ZnMn2CrO6 [R3], +1.5% biaxial strain in the (0001) plane, other dimensions held by SOGGA11 => largest spin moment on one atom 3.183 μB
Mg₂ScCrO₆ [#12], fixed Mg₂ScMoO₆ cell by HSE06 => largest spin moment on one atom 1.354 μB